{"formula": "InGaAlAs3", "case": "slab model of the (100) surface, film thickness ca. 8 Å, Miller indices {100} in the underlying tetragonal lattice, Sb substitution at the outermost As positions", "xc": "HSE06@PBE", "conduction band minimum below the vacuum level [eV]": 3.72}
{"formula": "(010)-oriented ordered Sn0.5Ge0.5Se0.25Te0.75 surface", "sg": "Cm", "case": "8.6 Å thick film", "xc": "HSE06@PBE", "conduction band minimum below the vacuum level [eV]": 3.81}
{"formula": "Sc2InN3", "sg": "C2/m", "case": "(100) surface, 14.4 Å film", "xc": "PBEsol", "conduction band minimum below the vacuum level [eV]": 3.84}
{"formula": "ordered In0.5Ga0.5Se", "sg": "R3m", "case": "freestanding sheet, 4-layer", "xc": "BLYP+D3(BJ)", "remark": "doubtful", "conduction band minimum below the vacuum level [eV]": 4.82}